Computed values

compound	space group	case	method	remark	result
VRu4Ge3	I4/mmm	neutral V-on-Ru antisite, 32-atom cell	DFT-PBEsol	-	density of states within about 0.4 eV of the Fermi level 0.518 states/eV per atom; spin polarisation near the Fermi level 20.43 %; net spin moment of the cell 0.852 μB; largest spin moment on one atom 0.488 μB
MnFe2Ni3	C2/m	(110) surface, 9.3 Å film	DFT (r2SCAN)	-	mean distance to the nearest neighbour 2.391 Å; distance between the film's outermost nuclei 8.825 Å; shortest distance between two atoms 2.283 Å
Ca<sub>3</sub>Ni<sub>4</sub>In<sub>4</sub> intermetallic	No. 217	(001)-oriented surface, 3.8 Å thick	hybrid DFT (HSE06)	-	density of states within about 0.2 eV of the Fermi level 0.559 states/eV per atom
Nb<sub>5</sub>Al intermetallic	No. 65	(010)-oriented surface, 13.6 Å thick	DFT (LDA)	-	work function 4.41 eV
BaAsF	C2/m	-	DFT (r2SCAN)	-	lattice constant a 7.780 Å; lattice constant b 4.515 Å; lattice constant c 8.801 Å; density 5.186 g/cm³; mean distance to the nearest neighbour 2.594 Å; β of the conventional cell 106.7 °
Rb<sub>3</sub>NbSe<sub>3</sub>Te	No. 160	neutral Te<sub>Se</sub> defect, 32-site supercell	hybrid DFT (HSE06)	-	calculated widest gap near the Fermi level 2.422 eV; calculated gap between filled and empty levels 2.422 eV
Ca4PdPt3In2	P1	-	DFT (r2SCAN)	-	mean distance from Pd to its 10 nearest neighbours 3.000 Å
Nb<sub>2</sub>RhAu<sub>2</sub> intermetallic	No. 71	(110)-oriented surface, 9.3 Å thick	DFT (r2SCAN)	-	surface energy 1.71 J/m2
ordered In<sub>0.5</sub>Ga<sub>0.5</sub>O	No. 166	(11-20)-oriented surface, 6.0 Å thick	DFT (r2SCAN)	doubtful: the gap is so narrow that the bands may be crossed or inverted	calculated smallest direct gap 0.235 eV
ordered In<sub>0.5</sub>Al<sub>0.5</sub>Cl<sub>3</sub>	No. 5	nanosheet, 3L	HSE06+D3	-	cleavage energy 0.14 J/m2
Ni3Ti-type ZrPt<sub>3</sub>	-	(0001)-oriented surface, 20.8 Å thick	DFT (LDA)	doubtful: it includes the strain energy of another functional's geometry	surface energy 2.48 J/m2
GeSi<sub>5</sub>	No. 11	-	DFT-PBEsol	-	calculated smallest direct gap 0.554 eV